- Sc₂In₂AlGaN₆ (Cm, #8): PET-MAD-S 1.6+D3(BJ) (machine-learned potential) (remark: doubtful: the cell and its end members may not have kept one structure) E_mix (ref. ScInAlN₃ and ScInGaN₃, both Cm) 1.189 meV/atom